Calculated properties

TASK run on interstitial H near the interface of SiO2 on Si0.75Ge0.25(001) strained to Si, 0.4 Å into the amorphous SiO2 from interface 1, bonded to 1 Si at charge +1, bonded to 1 Si at charge -1 (remark: one site in one model; shallow levels aren't counted; includes a wider rearrangement of the stack) finished: most stable defect charge state with the Fermi energy at the valence-band maximum of Si0.75Ge0.25 = 1 e, stable charge state at the CBM of Si0.75Ge0.25 = -1 e
PBE0-D3(BJ)//ωB97X-D3(BJ) run on vapor-phase Mo(CO)2(PH3) splitting into neutral Mo(CO)(PH3) and CO fragments (remark: not checked against measurements; a ground state's spin is unsure) finished: dissociation energy at 0 K = 2.68 eV
GGA-PBEsol run on α-cristobalite SiO2(101) with a single-silanol density of 4.9 nm⁻², band of the antisymmetric Mo-Cl stretch of Cl bonded to Mo (one mode per cell) at the reacting site after the step O-MoCl4* + NH3 → O-MoCl3(NH2)* + HCl (earlier: MoCl5 binds at O-H and loses Cl as HCl), cell area 1.6 nm² (remark: not checked against measurements; the product may have lower forms) finished: I_IR per cell (E ⊥ surface) = 0.4 km/mol
rev-vdW-DF2 on r2SCAN+rVV10 geometries run on amorphous hydrogenated silicon nitride (SiN:H) with 20 atomic percent hydrogen (simulation cell Si44N62H26), one HF molecule, one supercell's bottleneck, ring window of 7 Si + 7 N atoms, centered 0.88 Å from the nearest atom of the guest-free host, minimum contact distance d(H–H) = 1.09 Å (remark: not checked against measurements; the glass is a bond-switching model; for the intact gas, which may also react with the glass) finished: E_a for permeation (highest transition state on the easiest route through the glass vs. the free gas) = 2.37 eV, diffusion barrier (highest point on the lowest-barrier path through the glass, relative to the lowest-energy site) = 3.26 eV
optB88-vdW//r2SCAN+rVV10 run on a-Si3N4 with an areal density of 4.3 per nm² for NH2 and 4.3 per nm² for NH, reaction N-H* + HfCl4 → N-HfCl3* + HCl at a full inhibitor layer of butanal (bound by butanal → C4H8O*; 0.9 per nm²), 1.16 nm² supercell (remark: not checked against measurements; from a constrained structure, not a true saddle; its edge-sharing tetrahedra may be unusually reactive; one patch of a glass that a learned potential made; the slab has a lower form) finished: transition-state energy relative to the separated reactants = -1.18 eV, surface reaction barrier starting from the adsorbed state = 0.68 eV, E_TS(inhibited) − E_TS(uninhibited), each at its best site = 0.05 eV
DFT-LDA run on w-AlN:B with B at 4.17% of cation sites, (0001) film, biaxial strain ε = +2%, one quasi-random cation arrangement in an Al46B2N48 cell (remark: not checked against measurements) finished: a-axis lattice constant = 3.128 angstrom, c-axis lattice constant = 4.848 angstrom
ωB97M-V//ωB97X-D3(BJ) run on gas-phase dissociative electron attachment e⁻ + ZrCl(NMe2)2 → ZrCl(NMe2)⁻ + NMe2 (remark: not checked against measurements) finished: thermochemical threshold E_th(0 K) = 3.11 eV
PBE0-D3(BJ) run on gas-phase reaction Rh(iPr-amd)(chd) → Rh(iPr-amd) + chd, chd: 1,3-cyclohexadiene, iPr-amd: N,N'-diisopropylacetamidinato finished: d_min(Rh-C) to the leaving ligand in the reactant = 2.075 angstrom, max. Rh-C bond length, leaving ligand in reactant = 2.134 angstrom, cumulative Wiberg-Mayer bond order of the leaving ligand to the remaining fragment = 1.88, total Bader charge of the departing ligand in the reactant complex = -0.13 e, electronic dissociation energy to unrelaxed fragments = 461 kJ mol⁻¹
HSE run on HfSiO4 [I41/amd], nitrogen interstitial, in the lowest-energy configuration along its migration path (remark: a rival form or path lies close; not checked against measurements) finished: lowest principal value of the elastic dipole tensor for q = -3, E_F = E_VBM (positive = expansive) = 4.9 eV, middle eigenvalue of the elastic dipole tensor, charge state -3, E_F at the valence band maximum (positive for lattice expansion) = 7.2 eV, largest elastic dipole eigenvalue at charge -3, Fermi energy at the valence-band maximum (positive if the lattice expands) = 20.2 eV
r2SCAN+rVV10 run on WF6 adsorbed on amorphous HfO2 with 6.7 F per nm², coverage 0.84 per nm², intact (remark: one small patch, and a learned potential made the glass; the surface is metastable, as it has a lower form; a bond of the surface opens) finished: minimum F-Hf distance between adsorbate F and surface Hf = 2.09 angstrom, minimum W-O distance between adsorbate W and surface O = 1.80 angstrom, largest change in W-F bond length on adsorption = 0.275 angstrom
HSE06 on r2SCAN geometries run on amorphous InGaZnO4 (cooled at 270 K/ps), In atom (neighbours O at 2.02, 2.04, 2.24, 2.26 and 2.37 Å; nearest metal Ga at 2.91 Å; 2.26 Å from the defect) at an O vacancy (charge +1; the missing O was bonded to 2 In and 2 Zn; nearest metals Zn at 1.9 Å, In at 2.2 Å, In at 2.3 Å, Zn at 2.5 Å and Zn at 3.2 Å) (remark: not checked against measurements; a learned potential made the glass; this method's Ga and In couplings were 30 to 70% too small in two measured radicals; the isotropic part lacks core polarization; this form is never the stable one in HSE06) finished: ¹¹⁵In isotropic hyperfine coupling constant = 320 MHz, principal ¹¹⁵In hyperfine coupling constant of least magnitude = 301 MHz, second-strongest principal hyperfine coupling to the indium-115 nucleus = 303 MHz, largest-magnitude principal value of the ¹¹⁵In hyperfine tensor = 356 MHz
HSE06-D3(BJ) on r2SCAN+rVV10 geometries run on antiparallel-stacked HfSe2 bilayer (interlayer sliding, AbC AcB → AbC BaC), P = 1 GPa along the layer normal, ABC notation starting at the bottom, uppercase for anion sites (remark: not checked against measurements) finished: change in the electrostatic potential step (top vacuum minus bottom vacuum) = -122.7 mV, magnitude of ΔP_2D/2 on switching (out-of-plane dipole per unit area) = 0.543 pC/m